DFT results

According to r2SCAN+rVV10//rev-vdW-DF2, OH_ads → H_ads + O_ads on the (100) surface of iridium (remark: not checked against measurements) has a reaction energy (each species adsorbed separately) of 0.02 eV.
At the PBEsol level, Zn diffusion along the (20-21)[1-210] symmetric tilt grain boundary in hcp Ru (remark: the same calculation in r2SCAN missed its lab check) shows an energy of the substitutional Zn above the most stable state of Zn there of 0.00 eV and an energy of the pair of substitutional Zn and a vacancy on Ru sites above the most stable state of Zn there of 1.89 eV.
At the RPBE//rev-vdW-DF2 level, the reaction Ti(N(CH3)2)2Cl2* → Ti(N(CH3)2)2Cl* + Cl* on Si-terminated C54-TiSi2(111) precovered with 5.1 I per nm² (supercell area of 1.36 nm²) (remark: the barrier may be too high, as the path starts above the reactants' lowest state; the layer rearranges into a higher form than its reference, and a lower one may exist; any barrier to entering the layer is left out) shows an energy of the transition state relative to the gas-phase reactant of 1.53 eV.
At the HSE06 level, La on Zr's site next to interstitial H in ZrSiO4 (I41/amd) (charge +1, spin 1/2, about C1 symmetry, nucleus: O with 1 Si at 1.67 Å and 2 Zr at 2.24 to 2.29 Å, 2.4 Å from the atom with the most spin) (remark: this charge is never the stable one) shows a principal ¹⁷O hyperfine value (smallest in size) of 13.4 MHz, a principal ¹⁷O hyperfine value (middle in size) of 14.8 MHz, a principal ¹⁷O hyperfine value (largest in size) of -171 MHz and a core-polarization part of the isotropic ¹⁷O hyperfine coupling of 52.2 MHz.